First-principles data

1. the gas-phase dissociative electron attachment e⁻ + tBuCHO → (CH3)2CCHO⁻ + CH3, parent molecule: 2,2-dimethylpropanal: PBE0-D3(BJ)//ωB97X-D3(BJ) (remark: not checked against measurements) thermochemical threshold at 0 K 1.66 eV
2. gas-phase ion-pair dissociation e⁻ + BCl<sub>2</sub>(O<sub>2</sub>CH) → BCl(O<sub>2</sub>CH)⁺ + Cl⁻ + e⁻: r2SCAN-D4//ωB97X-D3(BJ) (remark: not checked against measurements) thermochemical threshold at 0 K 8.40 eV
3. gas-phase dissociative ionization e⁻ + MoCl4(NEt2) → MoCl3(NEt2)⁺ + Cl + 2 e⁻: ωB97M-V//ωB97X-D3(BJ) (remark: not checked against measurements) thermochemical threshold at 0 K 9.76 eV
4. dissociative electron attachment to gas-phase OsS<sub>2</sub> yielding S⁻ and OsS: r2SCAN-D4//ωB97X-D3(BJ) (remark: not checked against measurements) thermochemical threshold at 0 K 3.34 eV
5. dissociative electron attachment to gas-phase SnH(vinyl) yielding SnH⁻ and neutral C<sub>2</sub>H<sub>3</sub>: ωB97M-V//ωB97X-D3(BJ) (remark: not checked against measurements) thermochemical threshold at 0 K 1.64 eV
6. the gas-phase dissociative ionization e⁻ + SiMe3(NMe2) → SiMe3 + NMe2⁺ + 2 e⁻: B2GP-PLYP-D3(BJ)//ωB97X-D3(BJ) (remark: not checked against measurements; a ground state's spin is unsure; the ion is taken intact, though it has a lower isomer) thermochemical threshold at 0 K 12.85 eV
7. reaction IrHF<sub>2</sub>(g) + e⁻ → IrHF⁻(g) + F(g): ωB97M-V//ωB97X-D3(BJ) (remark: not checked against measurements) thermochemical threshold at 0 K 2.12 eV
8. reaction Mo(CO)(PF<sub>3</sub>)(g) + e⁻ → Mo(CO)⁺(g) + PF<sub>3</sub>(g) + 2e⁻: ωB97M-V//ωB97X-D3(BJ) (remark: not checked against measurements; a ground state's spin is unsure) thermochemical threshold at 0 K 7.58 eV